DFT results

With CCSD(T)//ωB97X-D3(BJ), we obtain for the gas-phase dissociation GaHEt2 → GaEt2 + H (remark: not checked against measurements) a bond dissociation energy at 0 K of 3.43 eV.
Calculations on the gas-phase dissociation SiH(NSi2H6) → SiH + NSi2H6 with B2GP-PLYP-D3(BJ)//ωB97X-D3(BJ) (remark: not checked against measurements) yield a bond dissociation energy at 0 K of 4.70 eV.